DFT results

formula, space group, system, functional, remark, result
diamond (carbon), -, "substitutional Na, M_tot = 2 μ_B at q = +1, M_tot = 3 μ_B at q = 0, metastable state at q = +1", HSE06 hybrid DFT, may be a broken-symmetry spin state, mass-weighted displacement ΔQ between the charge states (+1/0) 0.26 amu^½ Å; largest displacement of an atom between the charge states (+1/0) 0.03 Å
alpha-quartz silicon dioxide, No. 154, "H-N pair (H_i–N_O), M_tot = 1 μ_B at q = -1, M_tot = 0 μ_B at q = -2, metastable state at q = -2", HISS, one charge is never the lowest (negative U); the pair isn't bound at some charges, mass-weighted displacement ΔQ between the charge states (-1/-2) 5.13 amu^½ Å; largest displacement of an atom between the charge states (-1/-2) 0.83 Å